{"formula": "Al3NpB4O12", "sg": "C2", "xc": "r2SCAN", "density of states effective mass for electrons [mₑ]": 14, "effective conduction band density of states (300 K) [cm⁻³]": 1.4e+21, "energy distance to the next-lowest conduction band with the same spin orientation [eV]": 0.04, "separation between E_c↑ and E_c↓ [eV]": 0.73, "m_h [mₑ]": 34, "DOS effective mass m*_DOS (holes) [mₑ]": 17}